DFT results

crystal & space group & system & functional & remark & result \\
\hline
Sc₂InAl & P4/mmm, #123 & (110) slab & r2SCAN & - & surface formation energy 1.16 J/m2 \\
ScGaTe3 & Cmc21 & (010) surface & r²SCAN+rVV10 & - & surface formation energy 0.13 J/m2 \\
Cd₂SnSiAs₄ & I4̄, #82 & - & r2SCAN & - & ρ 5.34 g cm⁻³; energy relative to competing phases 3 meV/atom; energy of cohesion 2.89 eV atom⁻¹ \\
MgFeTi₄O₁₀ & Amm2, #38 & - & Boltzmann equation in r²SCAN+U & without scattering by spins & lattice thermal conductivity anisotropy κ_max/κ_min at room temperature (r2SCAN+U, BTE) 1.21; lowest directional κ_L at room temperature (r2SCAN+U, phonon BTE) 6.80 W/m-K; average κ_lat (r2SCAN+U, 300 K) 7.60 W/m-K \\